Simulation summary

zinc-blende GaP (F-43m), at a pressure of 2 GPa by PBEsol on HSE06 bands + SOC => electron mobility averaged over all directions at 300 K 287.5 cm²/Vs, Tr(μh)/3 at T = 300 K 260.5 cm²/Vs; vs measured: GaP (F-43m) at ambient pressure: hole mobility = 150 cm²/(V s) (298 K); GaP (zincblende, F-43m) at ambient pressure: electron mobility = 200 cm²/(V s) (300 K)
Lu3InP (Pm-3m) by PET-OMAD-S (machine-learned potential) => formation energy from the elements -0.64 eV/atom
Hg2STe (R3m) by DFT-PBEsol => lowest zone-center optical phonon frequency (negative if imaginary) 19.31 cm^-1
CsICl2 (R-3m) by DFT-PBEsol => lowest zone-center optical phonon frequency (negative if imaginary) 41.71 cm^-1
NbMoN2 (Imm2) by DFT-PBEsol (remark: without LO-TO splitting) => ω_max(Γ) 581 cm^-1
AlB2-type ScB2, biaxial ε∥ = +0.8%, (10-10) plane by DFT-r2SCAN => DOS within ~0.2 eV of EF 0.285 states/eV per atom, ⟨vF⟩ 6.262 10⁵ m/s, ħω_p (directional average) 5.522 eV, product of resistivity and electron mean free path, averaged over directions 10.71 10⁻¹⁶ Ω m², E(ε) − E(0) 2.010 meV per atom, mean in-plane normal stress in the tension-positive convention 3.948 GPa
SnGe (F-43m), -1.6% biaxial strain in the (001) plane by RPBE => DOS within ~0.2 eV of EF 0.022 states/eV per atom
AlB2-type ZrB2 (P6/mmm), at a pressure of 10 GPa by DFT-PBEsol (remark: doubtful) => free-carrier plasma energy in the c direction 4.432 eV